formula	case	theory	remark	result
c-C(CCH)CCHCHCH/Rh(211)	-	r2SCAN+rVV10//rev-vdW-DF2	the same calculation in rev-vdW-DF2 missed its lab check; the slab's lower magnetic state isn't used	formation energy (against CH4(g) and H2(g)) 7.05 eV
amorphous indium gallium oxide with an atomic In:Ga ratio of 1:5	Ga atom (neighbours O at 1.83, 1.84, 1.85 and 1.85 Å; nearest metal Ga at 2.85 Å; 4.64 Å from the defect) at an O vacancy (charge +1; the missing O was bonded to 3 Ga; nearest metals Ga at 1.7 Å, Ga at 1.8 Å, Ga at 2.3 Å, Ga at 2.7 Å and Ga at 3.4 Å)	HSE06 on r2SCAN geometries	a learned potential made the glass; the structure isn't a minimum in HSE06; this form is never the stable one in HSE06	net s spin on the atom (in its PAW sphere) 0.002 electrons; net p spin on the atom (in its PAW sphere) 0.003 electrons; net d spin on the atom (in its PAW sphere) 0.000 electrons
Si (Fd-3m) with Te on 0.781% of the Si sites (3.9×10²⁰ cm⁻³)	periodic array of neutral dopants, at the undoped r2SCAN lattice, no spin-orbit coupling	TASK on r2SCAN geometries	not checked against measurements	shift on doping of the lowest level into which the conduction band edge splits -0.142 eV; spectral weight of the lowest level into which the conduction band edge splits 76 %; shift on doping of the second-lowest level into which the conduction band edge splits 0.024 eV; spectral weight of the second-lowest level into which the conduction band edge splits 8 %; shift on doping of the third-lowest level into which the conduction band edge splits 0.285 eV; spectral weight of the third-lowest level into which the conduction band edge splits 13 %
polar orthorhombic (Pca21) ZrO2 with Y on 3.12% of the cation sites and Ta on 3.12% of the cation sites	stress-free, one quasi-random Zr30YTaO64 cell	HSE06	not checked against measurements	theoretical band gap (counting any defect levels) 5.3 eV
a-WO3 with 4.1 OH/nm² (W native oxide model)	reaction O-H* + MoCp2H2 → O-MoH(C5H5)2* + H2 (MoCp2H2 = bis(cyclopentadienyl)dihydridomolybdenum), lateral cell area: 1.46 nm²	r2SCAN+rVV10	this method missed its lab check on barriers; from a constrained structure, not a true saddle; its electronic state is in doubt; one patch of a glass that a learned potential made	activation barrier (from the adsorbed state) 2.49 eV; transition-state energy (relative to the separated reactants) 1.14 eV
a-InGaZnO (In:Ga:Zn = 1:3:6)	O vacancy (charge +1; the missing O was bonded to 1 In and 2 Zn; nearest metals In at 2.0 Å, Zn at 2.5 Å, Zn at 2.9 Å, Zn at 2.9 Å and Zn at 3.0 Å)	LAK on r2SCAN geometries	not checked against measurements; a learned potential made the glass; it may ionize in a larger cell; this form is never the stable one in HSE06	standard deviation of the whole ESR pattern from In, Ga and H hyperfine splittings 602.5 mT; standard deviation of the whole ESR pattern from In, Ga and H hyperfine splittings (without the nucleus that adds most) 24.0 mT; participation ratio of the spin (as a share of a cell of about 150 atoms) 0.034
monoclinic ZrO2, space group P21/c	film constrained in plane to the (001) net of the polar phase, biaxially strained by -2%, in its own energetically favored orientation	LDA	not checked against measurements	shortest edge of the pseudocubic cell 4.916 Å; middle edge of the pseudocubic cell 5.109 Å; longest edge of the pseudocubic cell 5.320 Å
gas-phase dissociative electron attachment e⁻ + SnMe3(GeH3) → SnMe3⁻ + GeH3	-	B2GP-PLYP-D3(BJ)//ωB97X-D3(BJ)	not checked against measurements	thermochemical threshold energy at 0 K 1.31 eV
amorphous In-Ga oxide (In:Ga = 1:1)	In atom (bonded to 6 O at 2.10 to 2.31 Å), defect-free, quenched sample 2	r2SCAN	such values missed their lab check, which had only other elements; a learned potential made the glass	quadrupole coupling C_Q of ¹¹⁵In 209 MHz; field-gradient asymmetry η 0.49
the product complex of the gas-phase ligand exchange Nb(CH3O)5 + Si2H6 → NbH(CH3O)4 + CH3OSiH2SiH3	singlet	PW6B95-D3(BJ)//ωB97X-D3(BJ)	not checked against measurements	enthalpy at 298 K relative to the separated reactants -9.2 kJ/mol
clean TiN(100) surface	reaction Ru(EtCp)2 → C14H17Ru* + H* (by C-H scission, on the surface's metal atoms; Ru(EtCp)2 = bis(ethylcyclopentadienyl)ruthenium) at a full inhibitor layer of 1,3-dimethylimidazol-2-ylidene (bound by IMe → C5H7N2* + ½ H2; 3.4 per nm²), lateral cell area 1.78 nm², under 10 Pa of gas	transition-state theory on r2SCAN+rVV10	not checked against measurements; assumes that the H is carried off; its electronic state is in doubt; other bonds change too; with estimated vibrations	log10 of the net rate per site in s⁻¹, ignoring competing reactions (150 °C) -14.5; log10 of the net rate per site in s⁻¹, ignoring competing reactions (250 °C) -11.9; log10 of the net rate per site in s⁻¹, ignoring competing reactions (350 °C) -10.1
titanium-doped ZrO2, monoclinic P21/c polymorph, 6.25% cation-site doping	epitaxial constraint: polar phase (111), biaxial strain +2%, orientation of lowest energy for this phase, 1 SQS, Zr30Ti2O64	LDA	not checked against measurements	energy relative to the polar Pca21 film -15.3 meV per formula unit